{"compound": "monoclinic Y2Ni3Ge2", "space_group": "#12", "method": "r²SCAN", "C_abs/V of a small sphere in water (400–700 nm) [μm²/μm³]": 18, "C_abs/V of a small sphere in water (700–1350 nm) [μm²/μm³]": 6.4}
{"compound": "tetragonal Y2Ir4InSi3", "space_group": "#115", "method": "r²SCAN", "C_abs/V of a small sphere in water (400–700 nm) [μm²/μm³]": 17, "C_abs/V of a small sphere in water (700–1350 nm) [μm²/μm³]": 5.8}
{"compound": "cubic Nb4Al2C", "space_group": "#227", "method": "r²SCAN", "C_abs/V of a small sphere in water (400–700 nm) [μm²/μm³]": 14, "C_abs/V of a small sphere in water (700–1350 nm) [μm²/μm³]": 4.1}
{"compound": "cubic V6IrSb", "space_group": "#200", "method": "r²SCAN", "C_abs/V of a small sphere in water (400–700 nm) [μm²/μm³]": 9.9, "C_abs/V of a small sphere in water (700–1350 nm) [μm²/μm³]": 2.5}
{"compound": "Ti2RhIr", "space_group": "Cmcm", "method": "r²SCAN", "C_abs/V of a small sphere in water (400–700 nm) [μm²/μm³]": 8.6, "C_abs/V of a small sphere in water (700–1350 nm) [μm²/μm³]": 3.4}
{"compound": "MnPaGe2O8", "space_group": "I-4m2", "method": "r2SCAN+U", "C_abs/V of a small sphere in water (400–700 nm) [μm²/μm³]": 2.9, "C_abs/V of a small sphere in water (700–1350 nm) [μm²/μm³]": 8.3}
{"compound": "monoclinic SrPtAu11", "space_group": "#12", "method": "r²SCAN", "C_abs/V of a small sphere in water (400–700 nm) [μm²/μm³]": 22, "C_abs/V of a small sphere in water (700–1350 nm) [μm²/μm³]": 4.7}
{"compound": "rhombohedral Pd3CuGa4", "space_group": "#146", "method": "r²SCAN", "C_abs/V of a small sphere in water (400–700 nm) [μm²/μm³]": 13, "C_abs/V of a small sphere in water (700–1350 nm) [μm²/μm³]": 4.4}
{"compound": "LaPtIn", "space_group": "Pnma", "method": "r²SCAN", "C_abs/V of a small sphere in water (400–700 nm) [μm²/μm³]": 18, "C_abs/V of a small sphere in water (700–1350 nm) [μm²/μm³]": 5.1}
{"compound": "hexagonal Hf6CoBi2", "space_group": "#189", "method": "r²SCAN", "C_abs/V of a small sphere in water (400–700 nm) [μm²/μm³]": 14, "C_abs/V of a small sphere in water (700–1350 nm) [μm²/μm³]": 4.6}
{"compound": "trigonal Mg3Cu8Ag", "space_group": "#156", "method": "r²SCAN", "C_abs/V of a small sphere in water (400–700 nm) [μm²/μm³]": 21, "C_abs/V of a small sphere in water (700–1350 nm) [μm²/μm³]": 1.6}
{"compound": "YMn4Ga4Al4", "space_group": "I4/mmm", "method": "r²SCAN", "C_abs/V of a small sphere in water (400–700 nm) [μm²/μm³]": 14, "C_abs/V of a small sphere in water (700–1350 nm) [μm²/μm³]": 6.0}
{"compound": "orthorhombic Cu2Zn3", "space_group": "#74", "method": "r²SCAN", "C_abs/V of a small sphere in water (400–700 nm) [μm²/μm³]": 17, "C_abs/V of a small sphere in water (700–1350 nm) [μm²/μm³]": 2.1}
{"compound": "trigonal BiNiTe", "space_group": "#156", "method": "r2SCAN+rVV10", "C_abs/V of a small sphere in water (400–700 nm) [μm²/μm³]": 16, "C_abs/V of a small sphere in water (700–1350 nm) [μm²/μm³]": 4.9}
{"compound": "SnGeSe2", "space_group": "P21/m", "method": "r2SCAN+rVV10", "C_abs/V of a small sphere in water (400–700 nm) [μm²/μm³]": 7.9, "C_abs/V of a small sphere in water (700–1350 nm) [μm²/μm³]": 1.7}
{"compound": "tetragonal BaPdAgSb2", "space_group": "#129", "method": "r2SCAN+rVV10", "C_abs/V of a small sphere in water (400–700 nm) [μm²/μm³]": 23, "C_abs/V of a small sphere in water (700–1350 nm) [μm²/μm³]": 7.9}
{"compound": "hexagonal Li2CuAs", "space_group": "#194", "method": "r²SCAN", "C_abs/V of a small sphere in water (400–700 nm) [μm²/μm³]": 5.9, "C_abs/V of a small sphere in water (700–1350 nm) [μm²/μm³]": 0.93}
{"compound": "CeRuIn2", "space_group": "Cmcm", "method": "r²SCAN", "C_abs/V of a small sphere in water (400–700 nm) [μm²/μm³]": 14, "C_abs/V of a small sphere in water (700–1350 nm) [μm²/μm³]": 4.9}
{"compound": "tetragonal Sr2Ca4Bi3F2", "space_group": "#139", "method": "r2SCAN+rVV10", "C_abs/V of a small sphere in water (400–700 nm) [μm²/μm³]": 7.0, "C_abs/V of a small sphere in water (700–1350 nm) [μm²/μm³]": 5.6}
{"compound": "orthorhombic Y2Ru4IrB4", "space_group": "#69", "method": "r²SCAN", "C_abs/V of a small sphere in water (400–700 nm) [μm²/μm³]": 16, "C_abs/V of a small sphere in water (700–1350 nm) [μm²/μm³]": 6.8}
{"compound": "Pd6CuAg2", "space_group": "C2/m", "method": "r²SCAN", "C_abs/V of a small sphere in water (400–700 nm) [μm²/μm³]": 18, "C_abs/V of a small sphere in water (700–1350 nm) [μm²/μm³]": 4.0}
{"compound": "monoclinic Mg8CuAg2", "space_group": "#12", "method": "r²SCAN", "C_abs/V of a small sphere in water (400–700 nm) [μm²/μm³]": 9.2, "C_abs/V of a small sphere in water (700–1350 nm) [μm²/μm³]": 2.9}
{"compound": "orthorhombic SrCuSn2Se4", "space_group": "#63", "method": "r2SCAN+rVV10", "C_abs/V of a small sphere in water (400–700 nm) [μm²/μm³]": 5.9, "C_abs/V of a small sphere in water (700–1350 nm) [μm²/μm³]": 4.6}
{"compound": "cubic PdCu4Au", "space_group": "#216", "method": "r²SCAN", "C_abs/V of a small sphere in water (400–700 nm) [μm²/μm³]": 17, "C_abs/V of a small sphere in water (700–1350 nm) [μm²/μm³]": 5.8}
{"compound": "LaAg2Sn2", "space_group": "C2/m", "method": "r²SCAN", "C_abs/V of a small sphere in water (400–700 nm) [μm²/μm³]": 15, "C_abs/V of a small sphere in water (700–1350 nm) [μm²/μm³]": 5.2}
{"compound": "MgIn5", "space_group": "P-6m2", "method": "r²SCAN", "C_abs/V of a small sphere in water (400–700 nm) [μm²/μm³]": 2.8, "C_abs/V of a small sphere in water (700–1350 nm) [μm²/μm³]": 0.79}
{"compound": "orthorhombic Y3SbAs2", "space_group": "#71", "method": "r2SCAN+rVV10", "C_abs/V of a small sphere in water (400–700 nm) [μm²/μm³]": 12, "C_abs/V of a small sphere in water (700–1350 nm) [μm²/μm³]": 4.3}
{"compound": "hexagonal Hf2ZnAl3", "space_group": "#194", "method": "r²SCAN", "C_abs/V of a small sphere in water (400–700 nm) [μm²/μm³]": 11, "C_abs/V of a small sphere in water (700–1350 nm) [μm²/μm³]": 4.1}
{"compound": "hexagonal Sr5Ga2Al3Sn", "space_group": "#187", "method": "r²SCAN", "C_abs/V of a small sphere in water (400–700 nm) [μm²/μm³]": 16, "C_abs/V of a small sphere in water (700–1350 nm) [μm²/μm³]": 4.3}
{"compound": "cubic HfRuIrZn", "space_group": "#216", "method": "r²SCAN", "C_abs/V of a small sphere in water (400–700 nm) [μm²/μm³]": 14, "C_abs/V of a small sphere in water (700–1350 nm) [μm²/μm³]": 6.6}
{"compound": "tetragonal BaMg2InSi", "space_group": "#107", "method": "r²SCAN", "C_abs/V of a small sphere in water (400–700 nm) [μm²/μm³]": 16, "C_abs/V of a small sphere in water (700–1350 nm) [μm²/μm³]": 6.2}
{"compound": "tetragonal MgCrIn5", "space_group": "#123", "method": "r²SCAN", "C_abs/V of a small sphere in water (400–700 nm) [μm²/μm³]": 9.9, "C_abs/V of a small sphere in water (700–1350 nm) [μm²/μm³]": 2.6}